Formula, Case, Theory, Remark, Result
hydroxylated m-HfO2(-111) with terminal and bridging OH coverages of 2.3 and 2.3 nm⁻², "surface Hf atom (bonded to 6 O, and to O of the adsorbate; 1.8 Å below the adsorbate-free surface's top heavy atom) beside the adsorbed product of the step O-H* + O-Ti(OiPr)3* → (O)2Ti(OiPr)2* + iPrOH (earlier: Ti(OiPr)4 binds at O-H and loses OiPr as iPrOH), adsorbed at an areal density of 0.76/nm²", PBEsol ΔSCF on r²SCAN+rVV10 geometries, "its lab check passed, but had no case like this; its calibration, in a metal, may not carry over; the product may have lower forms; less sure for a transition metal in a compound", "core-level Hf 4f7/2 binding energy (from the vacuum level of the adsorbate-free surface, calibrated to one measured line) 21.02 eV"
amorphous In-Zn mixed oxide with a molar In-to-Zn ratio of 1:5, "O atom (bonded to 1 In and 4 Zn at 2.04 to 2.44 Å), pristine, quenched model 3", r²SCAN with semicore states, such values missed their lab check; a learned potential made the glass, quadrupole coupling C_Q of ¹⁷O -3.95 MHz
"(110) face of GaP, otherwise bare", "reaction H* + H* → H2(g) (recombinative desorption) at two bonded surface atoms (Ga-H and P-H), calculated in a cell of 1.25 square nanometers", HSE06-D3(BJ)//r²SCAN+rVV10, "its k-points omit Γ, so the gap may be too wide", "theoretical gap of the thin slab with its surface states (before the step) 2.40 eV; highest occupied level of the slab (before the step, relative to vacuum) -5.97 eV; lowest unoccupied level of the slab (before the step, relative to vacuum) -3.56 eV; theoretical gap of the thin slab with its surface states (at the transition state) 2.44 eV; theoretical gap of the thin slab with its surface states (after the step, with any gaseous product gone) 2.34 eV; highest occupied level of the slab (after the step, with any gaseous product gone, relative to vacuum) -6.04 eV"
"hydrogenated amorphous silicon, with 10% H (modelled as H12Si108)", "reaction Si-H + HCl → Si-Cl + H2 of one molecule with one Si-H bond, at one 1.49 Å bond picked for a low transition state, with the attacked Si bonded to H at 1.49, Si at 2.40, Si at 2.44 and Si at 2.47 Å, and the leaving H to 1 Si, in the product", r²SCAN+rVV10, a learned potential made the glass, distance from the attacked Si to the molecule's Cl 2.12 Å
vitreous Nb2O5, "reaction Nb-O + CH3OH → Nb-OCH3 + H-O of one molecule with one Nb-O bond, for one 2.05 Å Nb–O bond chosen for its low-energy transition state, attacked Nb coordinated by 6 O, leaving O by 2 Nb, Nb–O–Nb angle 135°", r²SCAN+rVV10, not checked against measurements; a learned potential made the glass; the search is unsure in glasses with a metal, energy of the molecule beside the bond before it reacts (relative to the free gas and the empty glass) -0.96 eV
hexagonal GaN, "boron incorporated on the gallium sublattice paired with beryllium incorporated on the gallium sublattice, charge 0, spin 1/2, about Cs symmetry, nucleus: Ga with 4 N at 1.94 to 2.00 Å, 2.81 Å from the atom with the most spin", r²SCAN on HSE06 geometries, the isotropic part lacks core polarization; in a test radical the isotropic part was over 25% off the all-electron value, isotropic ⁶⁹Ga hyperfine coupling a -4.43 MHz; axial ⁶⁹Ga hyperfine coupling b (A∥ = a + 2b) 0.30 MHz
amorphous phase of In-Ga-Zn-O with 3:2:1 cation stoichiometry, "Ga atom (bonded to 5 O; to 6 O without the defect; 2.82 Å from the defect) at an O vacancy with one H 2.3 Å away (charge -1; as H on metal; the missing O was bonded to 2 In and 2 Ga; the metals nearest to the vacant site are In at 1.8 Å, Ga at 2.2 Å, In at 2.4 Å, Ga at 2.4 Å and In at 2.8 Å)", HSE06 on r²SCAN geometries, "such values missed their lab check; a learned potential made the glass; metals trap two of the electrons, and in HSE06 such forms are almost never as stable as charge +1", quadrupole coupling C_Q of ⁷¹Ga 27.1 MHz
p(2×2) asymmetric-dimer reconstruction of clean Ge(100), "O atom (in CH3O; bonded to C, and to Ge of the surface) of the adsorbed product of the step MeOH → OMe* + H* (MeOH dissociates at a bond to H), adsorbed at an areal density of 0.78/nm²", HSE06 ΔSCF on r²SCAN+rVV10 geometries, the product may have lower forms, "core-level O 1s binding energy (from the vacuum level of the adsorbate-free surface, calibrated to one measured line) 535.72 eV"
reaction Hf(N(CH3)2)2(NH2)(Cp)* → Hf(N(CH3)2)(NH2)(Cp)* + N(CH3)2* on Hf/N-terminated HfN(100), -, RPBE//rev-vdW-DF2, -, activation barrier from the adsorbed reactant 0.51 eV
conversion of [SiO2(OH)2]²⁻ and C6H6O3 to [SiO2(C6H5O3)(OH)]²⁻ and H2O in the aqueous phase, "ligand, in any protonation state: maltolate", PBE0-D3(BJ)/SMD//B3LYP-D4 with 12 explicit outer waters, "not checked against measurements, and ωB97M-V/SMD's mean absolute error on binding constants is 2.5 log units; a structure keeps a stray imaginary mode", log10 of the equilibrium constant at 25 °C 0.2
amorphous In-Ga mixed oxide with a molar In-to-Ga ratio of 2:1, "O atom (bonded to 3 In and 1 Ga; to 2 In and 1 Ga without the defect; 2.90 Å from the defect) at an O vacancy holding one H (charge +1; as H on metal; the missing O was bonded to 2 In and 2 Ga; nearest metals Ga at 1.8 Å, Ga at 2.6 Å, In at 2.7 Å, Ga at 3.5 Å and Ga at 3.5 Å)", HSE06 on r²SCAN geometries, such values missed their lab check; a learned potential made the glass; includes a lasting rearrangement of the glass, quadrupole coupling C_Q of ¹⁷O 2.75 MHz
"hydroxylated α-cristobalite SiO2(101) (single silanols, 4.9 OH/nm²)", "band of the antisymmetric C-H stretch of CH3 bonded to Si (6 modes per cell) at the reacting site after the step Hf-O-H* + SiMe3(NMe2) → Hf-O-SiMe3* + HNMe2 (earlier: HfCl4 binds at O-H and loses Cl as HCl, then H2O replaces the grafted group's Cl with OH, releasing HCl (three times)), cell covering 1.6 square nanometres", rev-vdW-DF2, another conformer than in r2SCAN+rVV10; the product may have lower forms, mean length of the stretching bonds 1.103 Å